Calculated properties

With vdW-DF, we obtain for CoNiB2 (P21/m, No. 11) (uniaxially strained by -1% along [100]) a density of states within about 0.2 eV of the Fermi level of 0.486 states/eV per atom.

With HSE06@PBE, we obtain for Zr2LaNaO6 (Imm2, No. 44) (+2.4% isotropic strain within the (001) plane) a calculated band gap of 5.55 eV.